First-principles data

lead manganite (PbMnO₃) (P4mm, no. 99) by r²SCAN+U -> volume 12.1 Å³ per atom
ordered SrSb₀.₅As₀.₅ (P31m, no. 157) by r²SCAN -> density ρ 4.51 g/cm^3, energy relative to the most stable decomposition products 17 meV atom⁻¹, atomisation energy per atom 3.47 eV atom⁻¹
ScHTe (P6̄m2, no. 187) by r²SCAN+rVV10 -> enthalpy of formation -1.09 eV atom⁻¹
InPt₄Tm (F4̄3m, no. 216) by PBE -> density ρ 15.99 g/cm^3, energy relative to the most stable decomposition products 91 meV atom⁻¹, Fermi-level density of states 0.63 per eV per atom